Computed values

cubic ScIrNiIn (F-43m)
functional: TPSS
DOS within ~0.2 eV of E_F: 0.607 states/eV per atom
average band velocity magnitude at E_F: 4.670 10⁵ m/s

cubic CoPdAs (F-43m)
functional: r2SCAN
remark: doubtful: a missing or small moment may come from starting with too little spin, or none
DOS within ~0.2 eV of E_F: 0.789 states/eV per atom
average band velocity magnitude at E_F: 3.099 10⁵ m/s

MgYAlSn2 (P3m1)
functional: PET-OMat-S (machine-learned potential)
isotropic shear modulus μ (Hill approximation): 25.67 GPa
Hill Young's modulus E_H: 65.77 GPa
second-order elastic constant C11: 89.27 GPa
second-order elastic constant C12: 35.64 GPa
second-order elastic constant C13: 30.16 GPa
second-order elastic constant C33: 81.44 GPa

monoclinic BaSr5SSe3Te2 (Cm)
functional: GAM
ΔE_f: -1.6 eV atom⁻¹